Simulation summary

| crystal | case | method | remark | change in work function after coating (Δφ) [eV] |
|---|---|---|---|---|
| clean copper (100) surface | ordered monolayer of the sulfonic acid C12H26O3S (R-SO3H → RSO3* + ½ H2, R = dodecyl), packing density 4.51 molecules/nm², 2 per supercell | BEEF-vdW on rev-vdW-DF2 geometries | this kind of calculation missed its lab check; such changes were mostly too negative | -0.97 |